Simulation summary

compound	symmetry	functional	result
Li₄Sc₃InS₈	R3̄m	r²SCAN	mean atomic volume 18 Å3/atom
Sr₂Rh₄ZnGa₃	P4̄m2	r²SCAN	spectral reflectance R(λ) at 450 nm 54 %; spectral reflectance R(λ) at 550 nm 58 %; spectral reflectance R(λ) at 633 nm 59 %; spectral reflectance R(λ) at 650 nm 59 %